{"formula": "the aqueous conversion of [Sn(C2H4NO2)(H2O)2]⁺ (distorted seesaw, singlet, ligand bound by 1 amine N and 1 carboxyl O) to [Sn(C2H5NO2)(OH)(H2O)]⁺ (trigonal pyramidal, singlet, ligand bound by 1 carboxyl O, protonated at amine N)", "case": "balanced by liquid water; ligand, in any protonation state: glycinate", "xc": "LC-ωPBE-D3(BJ)/SMD//B3LYP-D4 with no outer waters", "remark": "not checked against measurements", "standard Gibbs energy change (ΔG°, 25 °C) [kJ mol⁻¹]": 1.1}
{"formula": "amorphous indium zinc oxide with an atomic In:Zn ratio of 1:3", "case": "O atom (neighbours Zn at 1.99 Å (which has 4 O), In at 2.06 Å (4 O), In at 2.18 Å (5 O), In at 2.44 Å (5 O); 2.7 Å from the defect) at an O vacancy (charge 0; the missing O was bonded to 2 In and 1 Zn; nearest metals Zn at 1.6 Å, In at 1.9 Å, In at 2.3 Å, Zn at 2.7 Å and Zn at 3.1 Å)", "xc": "HSE06 on r²SCAN geometries", "remark": "such values missed their lab check; a learned potential made the glass; it may ionize in a larger cell", "¹⁷O QCC (C_Q) [MHz]": -1.81, "EFG asymmetry parameter η": 0.56}